DFT results

clean tungsten (110) surface, reaction HfCl4 → HfCl3* + Cl* at a full inhibitor layer of 1,3-diisopropylimidazol-2-ylidene (bound by IiPr → C9H15N2* + ½ H2; 1.3 per nm²), 1.48 nm² slab cell, gas phase at 10 Pa by transition-state theory on r²SCAN+rVV10 (remark: not checked against measurements; with estimated vibrations) -> Arrhenius parameter Ea for the rate constant from the adsorbed state at 250 °C 0.07 eV, log10(ν / s⁻¹) of the reaction out of the adsorbed state at 250 °C 13.1, log10 k_fwd (k_fwd in s⁻¹, adsorbed reactant) at 250 °C 12.4, log10 of the rate constant of the reverse reaction in s⁻¹ at 250 °C 10.1, log10 of the site-normalised forward rate (s⁻¹) at 250 °C, reverse step neglected 4.1